{"formula": "amorphous In-Ga mixed oxide with a molar In-to-Ga ratio of 3:1", "case": "O atom (bonded to 3 In and 1 Ga; 2.72 Å from the defect) at an O vacancy holding one H (charge -1; as H on metal; the missing O was bonded to 3 In and 1 Ga; nearest metals In at 2.0 Å, Ga at 2.1 Å, In at 2.5 Å, In at 3.3 Å and In at 3.6 Å)", "xc": "HSE06 on r2SCAN geometries", "remark": "such values missed their lab check; a learned potential made the glass; it may ionize in a larger cell; metals trap two of the electrons, and in HSE06 such forms are almost never as stable as charge +1; includes a lasting rearrangement of the glass", "¹⁷O QCC (C_Q) [MHz]": -2.95}
{"formula": "amorphous In-Ga-Zn oxide (In:Ga:Zn = 3:2:1)", "case": "O atom (bonded to 2 In, 1 Ga and 1 Zn at 2.01 to 2.15 Å), defect-free, quenched sample 1", "xc": "LAK on r2SCAN geometries", "remark": "such values missed their lab check; a learned potential made the glass", "¹⁷O QCC (C_Q) [MHz]": 1.75}
{"formula": "amorphous In-Zn mixed oxide with a molar In-to-Zn ratio of 1:1", "case": "O atom (bonded to 3 In and 1 Zn; to 2 In and 2 Zn without the defect; 2.70 Å from the defect) at interstitial H (charge -1; as H on metal; nearest metals Zn at 1.6 Å, Zn at 1.8 Å, In at 2.6 Å, In at 2.8 Å and Zn at 3.2 Å)", "xc": "LAK on r2SCAN geometries", "remark": "such values missed their lab check; a learned potential made the glass; usually not the lowest form at this charge; includes a lasting rearrangement of the glass", "¹⁷O QCC (C_Q) [MHz]": 2.09}
{"formula": "non-crystalline InGaZnO4", "case": "O atom (bonded to 1 In, 2 Ga and 1 Zn; 3.28 Å from the defect) at interstitial H (charge +1; as a hydroxyl; nearest metals Ga at 2.4 Å, In at 2.5 Å, In at 2.7 Å, In at 2.9 Å and In at 3.0 Å)", "xc": "r2SCAN", "remark": "such values missed their lab check; a learned potential made the glass; the sign means little, as η is near 1", "¹⁷O QCC (C_Q) [MHz]": -2.30, "η_Q": 0.96}
{"formula": "amorphous In-Ga-Zn oxide (In:Ga:Zn = 2:2:1)", "case": "O atom (bonded to 3 In and 1 Ga; 2.96 Å from the defect) at interstitial H (charge -1; as H on metal; nearest metals Ga at 1.6 Å, Ga at 2.4 Å, Zn at 2.5 Å, Zn at 3.0 Å and In at 3.5 Å)", "xc": "LAK on r2SCAN geometries", "remark": "such values missed their lab check; a learned potential made the glass; usually not the lowest form at this charge; includes a lasting rearrangement of the glass", "¹⁷O QCC (C_Q) [MHz]": 2.06}
{"formula": "non-crystalline In2O3", "case": "O atom (bonded to 3 In; 3.75 Å from the defect) at an O vacancy (charge +2; the missing O was bonded to 4 In; nearest metals In at 2.2 Å, In at 2.5 Å, In at 2.9 Å, In at 3.0 Å and In at 3.6 Å)", "xc": "HSE06 on r2SCAN geometries", "remark": "such values missed their lab check; a learned potential made the glass", "¹⁷O QCC (C_Q) [MHz]": 5.78}
{"formula": "amorphous multicomponent oxide with In, Ga and Zn cations in a mole ratio of 2:3:1", "case": "O atom (bonded to 2 In and 1 Ga; 3.16 Å from the defect) at interstitial H (charge -1; as a hydroxyl; nearest metals Zn at 2.4 Å, In at 2.5 Å, In at 2.5 Å, In at 2.6 Å and In at 2.9 Å)", "xc": "LAK on r2SCAN geometries", "remark": "such values missed their lab check; a learned potential made the glass; metals trap two of the electrons, and in HSE06 such forms are almost never as stable as charge +1; includes a lasting rearrangement of the glass", "¹⁷O QCC (C_Q) [MHz]": 5.51}
{"formula": "amorphous multicomponent oxide with In, Ga and Zn cations in a mole ratio of 2:1:1", "case": "O atom (bonded to 3 In and 1 Zn at 1.97 to 2.22 Å), defect-free quenched configuration #1", "xc": "r2SCAN", "remark": "such values missed their lab check; a learned potential made the glass", "¹⁷O QCC (C_Q) [MHz]": -1.97, "η_Q": 0.68}
{"formula": "amorphous multicomponent oxide with In, Ga and Zn cations in a mole ratio of 10:1:1", "case": "O atom (bonded to 4 In at 2.10 to 2.26 Å) (the lower in coupling of 2 such), defect-free quenched configuration #3", "xc": "LAK on r2SCAN geometries", "remark": "such values missed their lab check; a learned potential made the glass", "¹⁷O QCC (C_Q) [MHz]": -1.61}
{"formula": "amorphous multicomponent oxide with In, Ga and Zn cations in a mole ratio of 4:1:1", "case": "O atom (bonded to 4 In; 3.34 Å from the defect) at interstitial H (charge +1; as a hydroxyl; nearest metals Zn at 2.5 Å, In at 2.6 Å, Ga at 2.6 Å, In at 2.7 Å and In at 3.0 Å)", "xc": "HSE06 on r2SCAN geometries", "remark": "such values missed their lab check; a learned potential made the glass", "¹⁷O QCC (C_Q) [MHz]": -2.76}
{"formula": "amorphous multicomponent oxide with In, Ga and Zn cations in a mole ratio of 3:1:1", "case": "O atom (bonded to 1 Ga and 2 Zn; 3.68 Å from the defect) at interstitial H (charge -1; as H on metal; nearest metals Ga at 1.7 Å, In at 1.8 Å, Zn at 2.7 Å, In at 3.2 Å and In at 3.3 Å)", "xc": "r2SCAN", "remark": "such values missed their lab check; a learned potential made the glass; usually not the lowest form at this charge; the sign means little, as η is near 1", "¹⁷O QCC (C_Q) [MHz]": 4.81, "η_Q": 0.95}
{"formula": "amorphous In-Ga-Zn oxide (In:Ga:Zn = 3:1:2)", "case": "O atom (bonded to 2 In, 1 Ga and 1 Zn at 1.88 to 2.16 Å), defect-free, quenched sample 2", "xc": "r2SCAN with semicore states", "remark": "such values missed their lab check; a learned potential made the glass", "¹⁷O QCC (C_Q) [MHz]": 2.93}
{"formula": "amorphous In-Ga mixed oxide with a molar In-to-Ga ratio of 1:5", "case": "O atom (bonded to 3 Ga; 2.43 Å from the defect) at an O vacancy holding one H (charge -1; as H on metal; the missing O was bonded to 3 Ga; nearest metals Ga at 1.6 Å, In at 1.8 Å, Ga at 2.1 Å, Ga at 3.1 Å and Ga at 3.4 Å)", "xc": "r2SCAN", "remark": "such values missed their lab check; a learned potential made the glass; metals trap two of the electrons, and in HSE06 such forms are almost never as stable as charge +1", "¹⁷O QCC (C_Q) [MHz]": 6.44, "η_Q": 0.18}
{"formula": "amorphous In-Ga mixed oxide with a molar In-to-Ga ratio of 1:2", "case": "O atom (bonded to 2 In and 1 Ga; 2.68 Å from the defect) at interstitial H (charge -1; as H on metal; nearest metals Ga at 1.5 Å, In at 3.0 Å, In at 3.0 Å, Ga at 3.1 Å and Ga at 3.2 Å)", "xc": "r2SCAN", "remark": "such values missed their lab check; a learned potential made the glass; usually not the lowest form at this charge", "¹⁷O QCC (C_Q) [MHz]": 5.55, "η_Q": 0.21}
{"formula": "amorphous multicomponent oxide with In, Ga and Zn cations in a mole ratio of 1:3:2", "case": "O atom (bonded to 1 Ga and 2 Zn; to 2 Ga and 2 Zn without the defect; 2.68 Å from the defect) at interstitial H (charge -1; as H on metal; nearest metals Zn at 1.8 Å, In at 1.8 Å, Ga at 2.6 Å, Zn at 2.9 Å and Zn at 3.0 Å)", "xc": "LAK on r2SCAN geometries", "remark": "such values missed their lab check; a learned potential made the glass; usually not the lowest form at this charge", "¹⁷O QCC (C_Q) [MHz]": 3.76}
{"formula": "amorphous In-Ga mixed oxide with a molar In-to-Ga ratio of 1:1", "case": "O atom (bonded to 1 In and 2 Ga; 2.90 Å from the defect) at interstitial H (charge +1; as a hydroxyl; nearest metals In at 2.6 Å, Ga at 2.8 Å, In at 2.8 Å, Ga at 3.0 Å and Ga at 3.0 Å)", "xc": "r2SCAN", "remark": "such values missed their lab check; a learned potential made the glass", "¹⁷O QCC (C_Q) [MHz]": 5.78, "η_Q": 0.40}
{"formula": "amorphous In-Ga-Zn oxide (In:Ga:Zn = 2:1:2)", "case": "O atom (of a hydroxyl; neighbours Zn at 1.97 Å (which has 5 O), In at 2.25 Å (6 O); H at 0.983 Å; 0.98 Å from the defect) at interstitial H (charge +1; as a hydroxyl; nearest metals Ga at 2.3 Å, Zn at 2.5 Å, In at 2.5 Å, Ga at 2.6 Å and Zn at 2.9 Å)", "xc": "LAK on r2SCAN geometries", "remark": "such values missed their lab check; a learned potential made the glass", "¹⁷O QCC (C_Q) [MHz]": -5.05, "η_Q": 0.44}
{"formula": "amorphous Ga-Zn mixed oxide with a molar Ga-to-Zn ratio of 1:5", "case": "O atom (bonded to 1 Ga and 2 Zn at 1.81 to 1.96 Å), defect-free quenched configuration #2", "xc": "r2SCAN with semicore states", "remark": "such values missed their lab check; a learned potential made the glass", "¹⁷O QCC (C_Q) [MHz]": 4.93}
{"formula": "amorphous multicomponent oxide with In, Ga and Zn cations in a mole ratio of 1:2:1", "case": "O atom (bonded to 2 Ga and 2 Zn at 1.82 to 2.32 Å), defect-free quenched configuration #2", "xc": "r2SCAN", "remark": "such values missed their lab check; a learned potential made the glass; the sign means little, as η is near 1", "¹⁷O QCC (C_Q) [MHz]": -3.50, "η_Q": 0.96}
{"formula": "amorphous multicomponent oxide with In, Ga and Zn cations in a mole ratio of 5:1:6", "case": "O atom (bonded to 2 In and 1 Zn; to 2 In and 2 Zn without the defect; 3.73 Å from the defect) at interstitial H (charge +1; as a hydroxyl; nearest metals Zn at 2.5 Å, Zn at 2.6 Å, In at 2.7 Å, In at 3.0 Å and Zn at 3.3 Å)", "xc": "LAK on r2SCAN geometries", "remark": "such values missed their lab check; a learned potential made the glass", "¹⁷O QCC (C_Q) [MHz]": 4.02}
{"formula": "non-crystalline Ga2O3", "case": "O atom (bonded to 3 Ga; 3.85 Å from the defect) at interstitial H (charge -1; as a hydroxyl; nearest metals Ga at 2.6 Å, Ga at 2.6 Å, Ga at 2.8 Å, Ga at 2.8 Å and Ga at 2.9 Å)", "xc": "r2SCAN", "remark": "such values missed their lab check; a learned potential made the glass; metals trap two of the electrons, and in HSE06 such forms are almost never as stable as charge +1", "¹⁷O QCC (C_Q) [MHz]": 6.15, "η_Q": 0.30}
{"formula": "amorphous In-Ga-Zn oxide (In:Ga:Zn = 1:3:6)", "case": "O atom (bonded to 2 Ga and 1 Zn; to 2 Ga and 2 Zn without the defect; 3.35 Å from the defect) at an O vacancy (charge +2; the missing O was bonded to 1 Ga and 2 Zn; nearest metals Ga at 1.8 Å, Zn at 2.6 Å, Zn at 3.0 Å, Zn at 3.3 Å and Zn at 3.5 Å)", "xc": "r2SCAN", "remark": "such values missed their lab check; a learned potential made the glass; includes a lasting rearrangement of the glass", "¹⁷O QCC (C_Q) [MHz]": 5.10, "η_Q": 0.70}
{"formula": "amorphous In-Zn oxide (In:Zn = 2:1)", "case": "O atom (bonded to 2 In and 1 Zn; 3.19 Å from the defect) at an O vacancy holding one H (charge +1; as H on metal; the missing O was bonded to 3 In; nearest metals In at 2.0 Å, In at 2.1 Å, In at 2.8 Å, In at 3.3 Å and In at 3.7 Å)", "xc": "LAK on r2SCAN geometries", "remark": "such values missed their lab check; a learned potential made the glass", "¹⁷O QCC (C_Q) [MHz]": 4.77}
{"formula": "amorphous multicomponent oxide with In, Ga and Zn cations in a mole ratio of 5:1:3", "case": "O atom (bonded to 2 In and 2 Zn; 2.79 Å from the defect) at an O vacancy holding one H (charge +1; as H on metal; the missing O was bonded to 3 In and 1 Zn; nearest metals In at 1.9 Å, In at 2.5 Å, In at 2.5 Å, Zn at 2.6 Å and In at 3.3 Å)", "xc": "r2SCAN", "remark": "such values missed their lab check; a learned potential made the glass; includes a lasting rearrangement of the glass; the sign means little, as η is near 1", "¹⁷O QCC (C_Q) [MHz]": -1.75, "η_Q": 0.99}
{"formula": "amorphous In-Zn mixed oxide with a molar In-to-Zn ratio of 1:3", "case": "O atom (bonded to 2 In and 2 Zn; 3.54 Å from the defect) at an O vacancy (charge 0; the missing O was bonded to 2 In and 2 Zn; nearest metals Zn at 1.6 Å, Zn at 1.8 Å, In at 1.9 Å, In at 2.8 Å and Zn at 2.9 Å)", "xc": "LAK on r2SCAN geometries", "remark": "such values missed their lab check; a learned potential made the glass", "¹⁷O QCC (C_Q) [MHz]": 1.48}